DFT results

Na2ZrS3 in C2/m
functional: r2SCAN meta-GGA
electronic permittivity by r2SCAN: 5.53

As2Ba2Zn in Ibam, No. 72
functional: G0W0@r2SCAN
least direct gap by G0W0 from r2SCAN: 1.54 eV
excess of the least direct gap over the band gap by G0W0 from r2SCAN: 0.14 eV

Al3CTa5 in P6_3/mcm, No. 193
functional: r2SCAN meta-GGA
net magnetic moment: 0.00 μB/atom

F8Fe3Na2 in R3m, No. 160
functional: DFT (PBE)
volume: 13.2 Å³/atom

Fe2H9N5 in R32, No. 155
functional: r2SCAN meta-GGA
formation energy: -0.18 eV/atom

MgTiNb2S6 in R-3
functional: r2SCAN meta-GGA
formation energy: -1.37 eV/atom

MnNiSb in P6_3mc, No. 186
functional: r2SCAN meta-GGA
formation energy: -0.22 eV/atom

LaGeAsO6 in P312
functional: HSE06 hybrid DFT
calculated band gap: 5.83 eV

CuK2O2 in Ibam, No. 72
functional: r2SCAN meta-GGA
net magnetic moment: 0.00 μB/atom

V2PoO7 in F222
functional: r2SCAN meta-GGA
volume: 20.7 Å³/atom

Ba2HSb in P4/nmm, No. 129
functional: r2SCAN+rVV10
net magnetic moment: 0.00 μB/atom

Al3Ir2Si in Cm, No. 8
functional: r2SCAN meta-GGA
volume: 14.8 Å³/atom

BrCsI2Sn in Pnma, No. 62
functional: HSE06 hybrid DFT
calculated band gap: 1.06 eV
lab value: BrCsI2Sn (phase not stated): optical gap = 1.37 eV (Tauc plot)

Cr2N in P-31m, No. 162
functional: r2SCAN meta-GGA
density: 6.26 g/cm³
energy above competing phases: 170 meV/atom
cohesive energy: 4.33 eV/atom
states at Fermi level: 0.34 per eV per atom
lab value: density = 6.51 g/cm³ (hexagonal, theoretical density), cohesive energy = 4.78 eV per atom (hexagonal, atomization enthalpy at 298 K, thermochemical cycle)

F5Mn2 in Pc, No. 7
functional: r2SCAN+U fit to orders
magnon bandwidth by the fit to orders: 60 meV
Curie-Weiss temperature by the fit to orders: 140 K
magnon speed by the fit to orders: 5.2 km/s
mean-field Néel temperature by the fit to orders: 276 K
lab value: F5Mn2 (phase not stated): Curie-Weiss temperature = -45 K (magnetic susceptibility)

Li7Fe2O9 in P1
functional: r2SCAN+U
formation energy: -1.73 eV/atom